{"compound": "RbKO2", "space_group": "C2/m, monoclinic", "system": "2 + 2 superlattice", "method": "r2SCAN", "calculated energy gap [eV]": 2.74}